Calculations on cubic Be3ZnSe4 (space group P-43m) with r2SCAN meta-GGA yield an energy of formation of -0.89 eV per atom.

With AM05, we obtain for cubic MgCNi3 (space group Pm-3m) ([001] axis strained uniaxially by +1.6%) a density of states within about 0.2 eV of the Fermi level of 0.881 states/eV per atom.